Calculated properties

## Au₄B (gold boride) (R3̄m, rhombohedral), -2.4% biaxial strain in the (0001) plane
SCAN results
density of electronic states g(E) within roughly 0.2 eV on either side of the Fermi level: 0.344 states/eV per atom